| Crystal | Space group | System | Method | Remark | Result |
|---|---|---|---|---|---|
| Ga4AsSb3 | R3m | neutral Ga vacancy (site 3 of 4), 32-atom cell | DFT (LDA) | - | average DOS within approximately ±0.4 eV of the Fermi level 0.235 states/eV per atom |
| rhombohedral ordered Ta0.5Nb0.5C | R-3m | neutral vacant Ta site, 28 atoms/cell | DFT-PBEsol | - | average DOS within approximately ±0.4 eV of the Fermi level 0.289 states/eV per atom |
| hexagonal MoRu | P-6m2 | biaxially strained by +1.6% in the (0001) plane | DFT-PBE | - | average DOS within approximately ±0.4 eV of the Fermi level 0.991 states/eV per atom |
| trigonal Si2CGe | P3m1 | neutral C antisite on the Si site (3-fold site), 36 atoms/cell | r²SCAN+rVV10 | - | average DOS within approximately ±0.4 eV of the Fermi level 0.211 states/eV per atom |
| rhombohedral GeSb2Te4 | R-3m | neutral vacant Te site (next to 3 Sb and 3 Te), 28 atoms/cell | DFT-PBEsol | - | average DOS within approximately ±0.4 eV of the Fermi level 0.520 states/eV per atom |
| monoclinic Zr2TiNiSi4 | Pm | - | DFT-PBEsol | - | average DOS within approximately ±0.4 eV of the Fermi level 0.519 states/eV per atom; modulus of rigidity (Hill average) 74.38 GPa; Hill-averaged Young's modulus 190.8 GPa; Voigt-Reuss-Hill Poisson ratio ν_VRH 0.283 |
| monoclinic Ta3MoS8 | Cm | - | DFT (LDA) | - | average DOS within approximately ±0.4 eV of the Fermi level 0.514 states/eV per atom |
| Ta3Se5S | - | sheet | DFT-PBEsol | doubtful | average DOS within approximately ±0.4 eV of the Fermi level 0.635 states/eV per atom |
| InGaSe2 | P4/mmm | neutral Se vacancy (next to 2 Ga and 4 In), 32-atom cell | DFT (LDA) | - | average DOS within approximately ±0.4 eV of the Fermi level 0.332 states/eV per atom |
| ordered MoS0.75Te1.25 | - | As at the Te position (site 2 of 5) in a sheet, doped with 20% arsenic | DFT-PBE | - | average DOS within approximately ±0.4 eV of the Fermi level 0.441 states/eV per atom |
| tetragonal ordered Hf0.5Zr0.5CuSi2 | P4mm | - | WC | - | average DOS within approximately ±0.4 eV of the Fermi level 0.339 states/eV per atom |
| cubic Nb6BiSb | Pm-3 | neutral Bi antisite on the Nb site, 32 atoms/cell | DFT-PBE | - | average DOS within approximately ±0.4 eV of the Fermi level 0.618 states/eV per atom |
| tetragonal Ge2SiC | P-4m2 | Sb at the Ge position, on 1 of 16 sublattice sites | DFT (LDA) | - | average DOS within approximately ±0.4 eV of the Fermi level 0.134 states/eV per atom |
| trigonal B9GeAl2Sb12 | P3m1 | middle pair | DFT-PBEsol | doubtful: the cells may differ in a second way, such as a distortion that only some of them made, so their differences needn't come from the stated change | average DOS within approximately ±0.4 eV of the Fermi level 0.172 states/eV per atom; pairwise interaction energy ΔE_int (positive = repulsive) -1.139 eV |
| rhombohedral CoSnO3 | R-3 | - | DFT-PBEsol | - | average DOS within approximately ±0.4 eV of the Fermi level 0.547 states/eV per atom; spin polarization near the Fermi level -98.43 %; maximum local spin moment 2.586 μ_B |
| trigonal WNbSe3Te | P3m1 | - | optB88-vdW | - | average DOS within approximately ±0.4 eV of the Fermi level 0.456 states/eV per atom |
| B2 MgRh | - | neutral B in an interstitial position, 32 atoms/cell | DFT-PBEsol | - | average DOS within approximately ±0.4 eV of the Fermi level 0.556 states/eV per atom |
| trigonal TiSnS2Te2 | P3m1 | neutral S interstitial, 24 atoms/cell | r²SCAN+D3(BJ) | doubtful | average DOS within approximately ±0.4 eV of the Fermi level 0.441 states/eV per atom |
| trigonal SnGeSi | P3m1 | Ga at the Sn position (next to 3 Ge and 1 Si), doped with 25% gallium | LAK | - | average DOS within approximately ±0.4 eV of the Fermi level 0.175 states/eV per atom |
| tetragonal Ba2TiNbO6 | P4/mmm | - | DFT-PBEsol | - | average DOS within approximately ±0.4 eV of the Fermi level 0.210 states/eV per atom |
| orthorhombic Pt3CuAl8 | Cmmm | - | DFT-PBEsol | - | average DOS within approximately ±0.4 eV of the Fermi level 0.367 states/eV per atom |
| delta-TiN | - | - | DFT-PBE | - | average DOS within approximately ±0.4 eV of the Fermi level 0.431 states/eV per atom; ω_max(Γ) of the simulation cell 545.0 cm^-1 |
| orthorhombic CoAuSi2 | Pmn21 | neutral Si antisite on the Au site, 32 atoms/cell | DFT-PBE | - | average DOS within approximately ±0.4 eV of the Fermi level 0.400 states/eV per atom |
| orthorhombic RuPtCu2Al4 | Cmm2 | Fe at the Al position (site 1 of 3), doped with 25% iron | DFT (LDA) | - | average DOS within approximately ±0.4 eV of the Fermi level 0.549 states/eV per atom; spin polarization near the Fermi level -17.38 %; net magnetic moment of the simulation cell (spin only) 3.326 μ_B; maximum local spin moment 2.575 μ_B |